First-principles data

Calculations on fluorine substituting for oxygen in amorphous InGaZnO4 generated with a cooling rate of 3 K/ps (per-site values, averaged) with r2SCAN meta-GGA (remark: a learned potential made the glass; not checked against measurements) yield an O vacancy filling energy relative to ½F2 (q = 0 empty, q = +1 filled, EF at the CBM, negative if exothermic) of -4.73 eV and an O vacancy filling energy relative to ½F2 (q = +2 empty, q = +1 filled, EF at the CBM, negative if exothermic) of -4.62 eV.